{"compound": "Cu16Ga7SnB8PS31", "space_group": "P1, No. 1", "method": "r²SCANh", "ΔHf [eV/atom]": -0.56}
{"compound": "Ca7RuO7", "space_group": "P4/nmm, No. 129", "method": "r²SCAN", "ΔHf [eV/atom]": -2.90}
{"compound": "CuTaSe2", "space_group": "P63mc, No. 186", "method": "r²SCAN+rVV10", "ΔHf [eV/atom]": -0.60}
{"compound": "LuSc22MoSe24S24", "space_group": "P1, No. 1", "method": "r²SCAN", "ΔHf [eV/atom]": -1.65}
{"compound": "Pd32C", "space_group": "Pm-3m, No. 221", "system": "no spin", "method": "r²SCAN", "ΔHf [eV/atom]": 0.02}
{"compound": "Hg4BeSe5", "space_group": "I-4", "method": "HSEsol", "ΔHf [eV/atom]": -0.43}
{"compound": "CoIr2", "space_group": "P63/mmc", "method": "LDA", "ΔHf [eV/atom]": 0.02}
{"compound": "TlO(OH)", "space_group": "P21/c, No. 14", "method": "r²SCAN+rVV10", "ΔHf [eV/atom]": -0.94}
{"compound": "Pr4Ni25", "space_group": "P6/mmm, No. 191", "method": "r²SCAN", "ΔHf [eV/atom]": -0.06}
{"compound": "Cs2LiAlAs2", "space_group": "Pmmn", "method": "r²SCAN+rVV10", "ΔHf [eV/atom]": -0.65}
{"compound": "Pb2Hf3O8", "space_group": "C2/m", "method": "r²SCAN", "ΔHf [eV/atom]": -2.94}
{"compound": "CsLiCuBi", "space_group": "P-3m1", "method": "r²SCAN+rVV10", "ΔHf [eV/atom]": -0.27}